DFT results

Calculations on an ultrathin sheet of indium monosulfide [#194] (number of layers: 1) with HSE06@PBE yield a calculated band gap of 2.64 eV. Experiment gives bulk InS (orthorhombic, Pnnm) a band gap of 1.9 eV. Calculations on alpha-titanium(III) oxide with PBEsol yield a calculated band gap of 0.00 eV. When Ti2O3 (R-3c) is measured, the band gap is 0.1 eV. Calculations on a film with its surfaces parallel to the (0001) planes of germanium nitride (approx. thickness 8 Å, As instead of the outermost N) with HSE06@PBE yield a calculated band gap of 2.02 eV. With PBEsol+D3(BJ), we obtain for hcp copper a calculated band gap of 0.00 eV. In the lab, Cu (Fm-3m) shows a band gap of 0 eV (a metal, no gap).